HSE06 predicts that ZnMnRuO6 [P42nm] has a calculated band gap of 1.18 eV.

HSE06 predicts that Ca2BeN2 [I4/mmm] has a calculated band gap of 2.00 eV.

HSE06 gives SrIn2Ge2 [P-3m1, trigonal] a calculated band gap of 0.00 eV.

HSE06 gives silver orthogermanate [P-1, triclinic] a calculated band gap of 0.98 eV.

r2SCAN+U predicts that brownmillerite Sr2MnGaO5 has a calculated band gap of 1.49 eV.

r2SCAN+rVV10 predicts that Ba2AuGaN [P21/m, monoclinic] has a calculated band gap of 0.00 eV.

r²SCAN predicts that Mn4NiAuN2 [P-6m2, hexagonal] has a calculated band gap of 0.00 eV.

HSE06 predicts that LaY4Sb5 [Immm, orthorhombic] has a calculated band gap of 0.00 eV.

HSE06 predicts that DySI [Pmmn, orthorhombic] (remark: 4f levels left out) has a calculated band gap of 3.48 eV.

HSE06 predicts that NbMo2Se4S2 [R3m, rhombohedral] has a calculated band gap of 0.00 eV.

HSE06 gives BaRu2AsP [I4mm, tetragonal] a calculated band gap of 0.00 eV.

HSE06 gives C12H8N2O5 [C2/c, monoclinic] a calculated band gap of 2.94 eV.